Calculated properties

amorphous oxide with a metal composition of In:Ga:Zn = 4:1:1, H atom (neighbours Ga at 1.79 Å (which has 4 O), In at 1.84 Å (5 O); nearest O at 2.47 and 2.49 Å) at an O vacancy with one H 4.2 Å away (charge 0; as H on metal; the missing O was bonded to 1 In and 2 Ga; the metals nearest to the vacant site are In at 1.9 Å, Zn at 2.0 Å, In at 2.4 Å, In at 2.5 Å and Ga at 3.4 Å) by LAK on r2SCAN geometries (remark: not checked against measurements; a learned potential made the glass; the structure isn't a minimum in HSE06; this form is never the stable one in HSE06) -> ¹H isotropic hyperfine coupling constant 7.1 MHz, smallest-magnitude eigenvalue of the ¹H hyperfine matrix 6.3 MHz, middle eigenvalue of the ¹H hyperfine matrix (ordered by magnitude) 6.6 MHz, principal ¹H hyperfine coupling constant of greatest magnitude 8.4 MHz
beta-gallia, Fe–Mg defect pair (Fe$_\text{Ga}$–Mg$_\text{Ga}$), charge -1, spin 5/2, on the Ga site with 6 O at a mean 2.00 Å and the Ga site with 6 O at a mean 2.00 Å, about C1 symmetry, nucleus: Ga with 4 O at 1.81 to 1.87 Å, 3.26 Å from the atom with the most spin by PBEsol on HSE06 geometries -> ⁶⁹Ga quadrupolar coupling constant C$_Q$ -16.3 MHz, Voronoi spin population of the atom 0.014 electrons
Ta$_2$C (tantalum hemicarbide) (space group #164), vacancy-assisted Ir migration, on Ta's site, paired with a vacancy of Ta by r²SCAN (remark: not checked against measurements; activation energies built on it missed their lab check) -> in-plane migration barrier, (001) plane 2.89 eV, upper bound on the 3D migration barrier 3.45 eV, E$_{saddle}$,max (solute hops) − E$_{min}$ (solute–vacancy pair) 2.80 eV
AlN(10$\bar{1}$0) surface with every topmost Al capped by one NH$_2$ and every topmost N by one H, surface N atom (bonded to 2 H and Al, and to Hf of the adsorbate; donating 2 H bonds to N; 0.1 Å above the adsorbate-free surface's top heavy atom) beside intact adsorbed Hf(NMe2)4, coverage 1.08 per nm² by r2SCAN+rVV10 -> d_N-H 1.02 Å, d_N-Al 1.88 Å, d(N–Hf_ads) 2.64 Å, d$_{min}$(H···N) as H-bond donor 2.33 Å
a-HfO$_2$ (6.7 OH/nm²), surface Hf atom (bonded to 6 O, and to N of the adsorbate; 3.2 Å below the adsorbate-free surface's top heavy atom) beside intact adsorbed HNEtMe, coverage 0.84 per nm² by r2SCAN+rVV10 (remark: one small patch, and a learned potential made the glass) -> min. Hf-O bond distance 2.02 Å, distance from Hf to its farthest bonded O neighbor 2.27 Å, d(Hf–N_ads) 2.46 Å
wurtzite-phase Al$_{0.67}$Sc$_{0.33}$N(0001) layer between two platinum (111) contacts held at the same potential, 8 cation planes thick, ordered alloy with zigzag chains of the rarer cation, fcc Pt strained to fit the film, abrupt single-domain model, with Ga in place of all the outermost cations at its top interface by spin-polarized r2SCAN+rVV10 on geometries relaxed without spin (remark: not checked against measurements) -> energy difference between polarization states (up minus down) -0.61 J/m^2
six-coordinate site of α-AlF$_3$(01$\bar{1}$2), ligand transfer F* + BBr3 → Br* + BFBr2, which hands Br to a top Al atom (originally bonded to 6 F), 1.92 nm² cell by transition-state theory on ωB97M-V//r2SCAN+rVV10 (remark: r2SCAN+rVV10 missed its lab check on barriers; the products lie above the transition state) -> log10 r (r in s⁻¹ per free site) from the gas phase at 1 Torr, 350 °C 4.4, log10(k/s⁻¹) from the adsorbed state at 150 °C 6.2, log10(k/s⁻¹) from the adsorbed state at 250 °C 7.6, log10(k/s⁻¹) from the adsorbed state at 350 °C 8.5
bare WC(0001), ending in W, ordered monolayer of the phosphonic acid C4H11O3P (R-PO(OH)2 → RPO3H* + ½ H2, R = butyl), 4.55 molecules per nm², 1 per cell by rev-vdW-DF2 -> number of gauche torsions along the tails, N$_g$ 0 per cell, number of adsorbate–surface bonds averaged over the molecules 3 per molecule, average distance from the adsorbate's O to the surface W atoms it is bonded to 2.24 Å
gas-phase silylation Ni(dmap)2 + SiH2Cl2 → Ni(SiHCl2)(dmap) + Hdmap, Hdmap: 1-dimethylamino-2-propanol, dmap: 1-dimethylamino-2-propoxide by transition-state theory with Eckart tunneling on ωB97M-V//ωB97X-D3(BJ) (ωB97X-V for some structures) (remark: not checked against measurements; needs a change of spin, so may be far slower; another path, which needs no crossing of spins, may set the rate) -> decadic logarithm of the limiting high-pressure reaction probability per collision for the S = 1 pathway at 100 °C -13.5, decadic logarithm of the limiting high-pressure reaction probability per collision for the S = 1 pathway at 200 °C -11.0, decadic logarithm of the limiting high-pressure reaction probability per collision for the S = 1 pathway at 300 °C -10.0, decadic logarithm of the limiting high-pressure reaction probability per collision for the S = 1 pathway at 400 °C -9.3
thermal ALD of TiSi2 on Si/Ti-terminated C54-TiSi2(131) (axes a < b < c) from Ti(N(CH3)2)3Cp, then SiH4, doses: 10 Pa for 2 s then 100 Pa for 10 s, with 5 s purges by a mean-field microkinetic model on RPBE//rev-vdW-DF2 (worse than guessing on published processes) (remark: this model missed its lab check; the precursor already loosens a ligand as it lands; the model has no sink for the precursor's carbon, so any that stays limits growth; saturation is unsure, as dense layers rebuild the surface; no growth of TiSi2; that may be false, as this functional puts deposition too far uphill) -> net growth per cycle (GPC) of Si at 400 °C 0.00 atoms/nm², net growth per cycle (GPC) of Ti at 400 °C 0.00 atoms/nm²
α-quartz silicon dioxide, C–H defect pair (C$_\text{Si}$–H$_\text{i}$), net spin 0 μB at charge +1 and 1 μB at charge 0, in a metastable form at charge 0 by HSE06 (remark: one charge is never the lowest (negative U); such values missed their lab check) -> Franck–Condon energy E$_{FC}$ in final charge state +1, from the ground-state geometry of initial charge state 0 2.77 eV, Franck–Condon energy E$_{FC}$ in final charge state 0, from the ground-state geometry of initial charge state +1 2.01 eV
H-terminated (110) face of diamond, neutral Al atom on C's site, 1.07 nm² cell by r2SCAN+rVV10 (remark: this method missed its lab check) -> segregation energy to the first atomic layer from the fifth (negative values favor segregation) -3.58 eV, seg. energy (5th → 3rd atomic plane, negative if the 3rd is preferred) -0.37 eV, E$_{seg}$(5→4) (negative = favourable) -0.07 eV, segregation energy from the fifth atomic layer to the top atomic layer, with that site's H gone to the gas as ½ H2 (negative if favourable) -2.79 eV
reactant complex of the gas-phase protolysis Ni(tmeda)Cl2 + (CH3)2NNH2 → Ni(CH3N(CH3)NH)(tmeda)Cl + HCl, triplet; tmeda: tetramethylethylenediamine by PBE0-D3(BJ)//ωB97X-D3(BJ) (remark: not checked against measurements) -> enthalpy relative to the separated reactants at 298 K -71.2 kJ/mol
Si substituting for Sc at the coincidence interface of Al3Sc(111) with Si-terminated 3C-SiC(111), substituting on the most open Sc site, one solute atom per 1.16 nm², matched at 4:13 surface cells, rotated by 13.9°, SiC strained by 4.1% and 4.1% by r²SCAN (remark: not checked against measurements; an idealized interface, with no sites tried inside the SiC) -> segregation energy E$_{seg}$ (zero: solute substituting in bulk Al$_3$Sc, negative: bound) -0.78 eV
cubic Y2O3 (space group Ia-3), Co on Y's site, in its lowest form at each charge by DD-r2SCAN (remark: not checked against measurements) -> acceptor level (0/1-) above E$_v$ 2.76 eV, pressure derivative of the (0/-1) level position above the valence-band maximum 45 meV/GPa, pressure dependence of the (0/-1) level depth below E$_C$, d(E$_C$ − E$_T$)/dP -15 meV/GPa
amorphous oxide with a metal composition of In:Ga:Zn = 3:2:1, Ga atom (bonded to 4 O; 2.96 Å from the defect) at interstitial H (charge +1; as a hydroxyl; nearest metals Zn at 2.3 Å, Ga at 2.4 Å, In at 2.6 Å, Ga at 3.0 Å and In at 3.0 Å) by r²SCAN (remark: such values missed their lab check; a learned potential made the glass) -> ⁷¹Ga quadrupole coupling constant (C_Q) 12.5 MHz, η$_Q$ 0.81